First-principles data

When cesium cobalt oxide (CsCoO<sub>2</sub>) (P4/nmm) is calculated with HISS (remark: not the ground state), the calculated E<sub>g</sub> is 3.46 eV.

When zirconium silver silicide (Zr<sub>2</sub>AgSi) (P4/mmm) is calculated with HSE06, the calculated E<sub>g</sub> is 0.00 eV.

We ran HSE06 on indium orthovanadate-III ((100) biaxial strain, ε = +0.75%) and found that its calculated E<sub>g</sub> is 4.71 eV.

When CsRbK4Te2H2 (I4/mmm) (-1.5% uniaxial strain along [110]) is calculated with r2SCAN, the calculated E<sub>g</sub> is 2.81 eV.

When magnesium zinc telluride (MgZn<sub>5</sub>Te<sub>6</sub>) (P3m1) ((10-10) biaxial strain, ε = +1.6%) is calculated with TPSSh, the calculated E<sub>g</sub> is 1.93 eV.

When chromium tin oxide (CrSnO<sub>2</sub>) (P6<sub>3</sub>/mmc) ((11-20) biaxial strain, ε = +0.75%) is calculated with optB88-vdW+U, the calculated E<sub>g</sub> is 0.00 eV.

When BaMgPF (P4/nmm) is calculated with DD-r²SCANH, the calculated E<sub>g</sub> is 3.04 eV.

We ran HSE06 on BaSr3Cl4I4 (I4mm) (on the lattice of BaSr3Cl4Br4) and found that its calculated E<sub>g</sub> is 3.56 eV.

When the W-Ru-Ir compound WRuIr<sub>2</sub> (I-4m2) is calculated with HSE06, the calculated E<sub>g</sub> is 0.00 eV.

We ran HISS on β-dizinc pyrophosphate (C2/m) and found that its calculated E<sub>g</sub> is 7.14 eV.

When Mg<sub>4</sub>ZnS<sub>2</sub>Se<sub>3</sub> (Imm2) ((001) biaxial strain, ε = -1.5%) is calculated with HSE06, the calculated E<sub>g</sub> is 3.60 eV.

We ran LDA on chalcostibite copper antimony disulphide and found that its calculated E<sub>g</sub> is 0.69 eV. As measured, CuSbS2 (Pnma) has a band gap of 1.5 eV (direct, p-type).

When potassium silver zinc sulfide (KAgZn<sub>3</sub>S<sub>4</sub>) (Cm) is calculated with LDA, the calculated E<sub>g</sub> is 1.05 eV.

When SnBi2Se2Te2 (R3m) (+0.8% biaxial strain in the (0001) plane) is calculated with r²SCAN+rVV10 (remark: doubtful: the gap is so narrow that the bands may be crossed or inverted), the calculated E<sub>g</sub> is 0.13 eV.

We ran RS-DDH on CsTlTaSI5 (Imm2) and found that its calculated E<sub>g</sub> is 2.49 eV.

We ran HSE06 on MgCdTe2 (P-4m2) and found that its calculated E<sub>g</sub> is 2.31 eV.